DFT results

According to PET-OMat-S (machine-learned potential), CoAg2Cu (space group Pmm2) (+3% biaxial strain in the (001) plane) has an E_strain of 11.47 meV per atom and an average of the two in-plane principal stresses (tension taken as positive) of 4.010 GPa. According to PBE+D3(BJ), tetradymite-type Sb2SeTe2 (space group R-3m) (+2.25% biaxial strain in the (0001) plane) has a softest optical mode frequency at q = 0 (negative if unstable) of 48.78 cm^-1. At the PBE+D3(BJ) level, Mo3ReS7Se (space group P3m1, no. 156) (biaxially strained by -1% in the (0001) plane) shows a mean atomic volume of 17.2 Å3/atom. At the LDA level, ordered ZnS0.75Se0.25 (space group P3m1, no. 156) (uniaxial strain ε = -1% along [0001]) shows a unit-cell parameter a of 3.796 Å, a c-axis lattice parameter of 12.29 Å, a volumetric mass density of 4.727 g/cm^3, a mean nearest-neighbour distance of 2.297 Å, a min. Se–1NN distance of 2.364 Å and a maximum first-shell bond length around selenium of 2.402 Å. At the PET-MAD-S 1.6 (machine-learned potential) level, the indium aluminum arsenide InAl2As3 (space group P3m1, no. 156) shows a C44 of 29.93 GPa. At the PBE level, the barium zirconium titanium oxide Ba3ZrTi2O9 (space group Pmm2, no. 25) (biaxially strained by +1.2% in the (001) plane) shows a me* of 0.78 m0. At the PBE level, ordered Ge0.5Si0.5O2 (space group P2_1, no. 4) (uniaxial strain ε = +1% along [100]) shows a computed minimum vertical band gap of 3.994 eV. According to PBE+D3(BJ), intermetallic SnIn (space group C2/m, no. 12) has a mean atomic volume of 26.4 Å3/atom.